Formula; Case; Theory; Remark; Log10 of the forward rate constant in s⁻¹ (200 °C); Log10 of the forward rate constant in s⁻¹ (300 °C); Log10 of the forward rate constant in s⁻¹ (400 °C)
dissociation of adsorbed Al(CH3)2Cl into adsorbed Al(CH3)Cl and CH3 on mixed Al/Co-terminated CoAl(110) precovered with 14.3 aluminum atoms per nm²; in-plane cell area 0.91 nm²; harmonic transition-state theory on RPBE//rev-vdW-DF2; "it may split as it lands; may be too fast, as any rise to the separated fragments isn't counted"; 13.0; 13.1; 13.1